Calculated properties

Si vacancy near the interface of nitrided SiO2 on Si(110), 2.7 Å into Si from interface 1, 4-fold Si-coordinated site | hybrid DFT (HSE06) (remark: one site in one model; one charge is only metastable; a nearby site is lower; a lower state of another sort isn't counted; the defect moves or rebonds away from this site; includes a wider rearrangement of the stack; its rebonding leaves an atom further out short of a bond; this method missed its lab check; includes rebonding) | configuration-coordinate difference ΔQ between the 0 and -2 charge states 12.4 amu^½ Å
N vacancy close to the GaN(0001)/HfO$_{2}$ interface, interface 1: Ga-polar GaN(0001) against HfO$_{2}$, site 4.1 Å into GaN with 4 Ga neighbours | hybrid DFT (HSE06) (remark: one site in one model; this method missed its lab check) | configuration-coordinate difference ΔQ between the +3 and +1 charge states 7.9 amu^½ Å